ordered GaP0.5Sb0.5 in P3m1 | DFT (PBEsol) | calculated density: 5.024 g cm⁻³ | average distance from each atom to its closest neighbor: 2.434 Å | a-axis length: 4.068 Å | cell parameter along the c axis: 6.739 Å | avg. NN distance at the Ga site (4 neighbors): 2.507 Å
lithium calcium orthosilicate (Li2CaSiO4) in I-42m | DFT (PBEsol) | calculated density: 2.980 g cm⁻³ | average distance from each atom to its closest neighbor: 1.815 Å | a-axis length: 5.027 Å | cell parameter along the c axis: 6.441 Å | avg. NN distance at the Si site (4 neighbors): 1.648 Å [experiment: a = 5.047, c = 6.486 Å (tetragonal I-42m)]
K2Pt in Fm-3m | DFT (PBEsol) | calculated density: 4.327 g cm⁻³ | average distance from each atom to its closest neighbor: 3.241 Å | a-axis length: 7.486 Å | avg. NN distance at the Pt site (8 neighbors): 3.241 Å
SrPt2 in Fd-3m | DFT (PBEsol) | calculated density: 13.62 g cm⁻³ | average distance from each atom to its closest neighbor: 2.899 Å | a-axis length: 7.754 Å | avg. NN distance at the Pt site (6 neighbors): 2.741 Å [experiment: density 13.65 g/cm³ (Cu2Mg type (C15)), a = 7.742 Å (Cu2Mg type (C15), X-ray diffraction)]
ZrTi2C3 in I4/mmm | DFT (PBEsol) | calculated density: 5.642 g cm⁻³ | average distance from each atom to its closest neighbor: 2.136 Å | a-axis length: 3.147 Å | cell parameter along the c axis: 13.25 Å | avg. NN distance at the Ti site (6 neighbors): 2.208 Å
K2Te in Fm-3m, -2% biaxial strain in the (001) plane | DFT (PBEsol) | calculated density: 2.656 g cm⁻³ | average distance from each atom to its closest neighbor: 3.471 Å | shortest Te nearest-neighbour distance: 3.471 Å | longest center-to-vertex distance in the Te coordination polyhedron: 3.471 Å | strain perpendicular to the (001) plane: 1.617 % [experiment: unstrained K2Te (fluorite, Fm-3m): density 2.52 g/cm³ (pycnometric)]
NiCuAl2 in R3m | DFT (PBEsol) | calculated density: 5.593 g cm⁻³ | average distance from each atom to its closest neighbor: 2.467 Å | a-axis length: 2.728 Å | cell parameter along the c axis: 24.35 Å | avg. NN distance at the Ni site (12 neighbors): 2.592 Å
SrMoSe4 in I41/a | DFT (r2SCAN) | calculated density: 4.597 g cm⁻³ | average distance from each atom to its closest neighbor: 2.468 Å | a-axis length: 6.614 Å | cell parameter along the c axis: 16.50 Å | mean first-shell distance ⟨R⟩ for the Se site: 2.319 Å